First-principles data

[RPBE on rescaled r2SCAN geometries] added oxygen atom in amorphous Ta50C25N25, in one simulation cell, at the highest saddle point of the most favorable long-range diffusion path, 1.94, 2.16 and 2.17 Å from neighboring Ta atoms, excluding zero-point energy (remark: not checked against measurements; a most stable site has a host atom moved to another place, and a lower one may have been missed; for H in metallic glasses such barriers are mostly above the measured ones; a learned potential made the glass): activation energy of the diffusion coefficient = 2.11 eV
[r2SCAN] an extra C atom in amorphous Ta4N5, in one cell, at the highest saddle of the easiest endless path, with nearby atoms N 1.44, Ta 2.03, Ta 2.16, Ta 2.26, Ta 2.44 Å away, without zero-point energy (remark: not checked against measurements; the glass itself settled at a site, which makes this unsure; for H in metallic glasses such barriers are mostly above the measured ones; a learned potential made the glass): activation energy of the diffusion coefficient = 2.78 eV
[PBEsol on rescaled r2SCAN geometries] added fluorine atom in amorphous Ti37Al27C36, average over simulation cells, zero-point energy not included (remark: not checked against measurements; a cell of the glass isn't fully settled; the glass itself settled at a site, which makes this unsure; a site's energy may be too low, if the glass itself settled; a most stable site has a host atom moved to another place, and a lower one may have been missed; for H in metallic glasses such barriers are mostly above the measured ones; a learned potential made the glass): activation energy of the diffusion coefficient = 1.47 eV
[RPBE on rescaled r2SCAN geometries] added fluorine atom in amorphous TiSi, in one cell, at the highest saddle of the easiest endless path, with nearby atoms Si 1.93, Ti 2.13, Ti 2.37, Ti 2.54 Å away, without zero-point energy (remark: not checked against measurements; a site's energy may be too low, if the glass itself settled; a most stable site has a host atom moved to another place, and a lower one may have been missed; for H in metallic glasses such barriers are mostly above the measured ones; a learned potential made the glass): activation energy of the diffusion coefficient = 1.72 eV
[RPBE on rescaled r2SCAN geometries] added oxygen atom in amorphous Ta2N, in one simulation cell, at the highest saddle point of the most favorable long-range diffusion path, 1.95, 2.00 and 2.00 Å from neighboring Ta atoms, excluding zero-point energy (remark: not checked against measurements; the glass itself settled at a site, which makes this unsure; a most stable site has a host atom moved to another place, and a lower one may have been missed; for H in metallic glasses such barriers are mostly above the measured ones; a learned potential made the glass): activation energy of the diffusion coefficient = 2.03 eV
[r2SCAN] an extra F atom in amorphous Mo2C, in one cell, at the highest saddle of the easiest endless path, with nearby atoms Mo 2.04, Mo 2.12, Mo 2.28, C 2.30, Mo 2.50, Mo 2.58 Å away, without zero-point energy (remark: not checked against measurements; a site's energy may be too low, if the glass itself settled; a most stable site has a host atom moved to another place, and a lower one may have been missed; for H in metallic glasses such barriers are mostly above the measured ones; a learned potential made the glass): activation energy of the diffusion coefficient = 2.36 eV
[r2SCAN] added oxygen atom in amorphous Ta50Si20N30, average over simulation cells, zero-point energy not included (remark: not checked against measurements; the glass itself settled at a site, which makes this unsure; for H in metallic glasses such barriers are mostly above the measured ones; a learned potential made the glass): activation energy of the diffusion coefficient = 2.24 eV
[PBEsol on rescaled r2SCAN geometries] added fluorine atom in amorphous Ti35Al15N50, in one cell, at the highest saddle of the easiest endless path, with nearby atoms Ti 2.00, Al 2.27, N 2.28 Å away, without zero-point energy (remark: not checked against measurements; a most stable site has a host atom moved to another place, and a lower one may have been missed; for H in metallic glasses such barriers are mostly above the measured ones; a learned potential made the glass): activation energy of the diffusion coefficient = 2.32 eV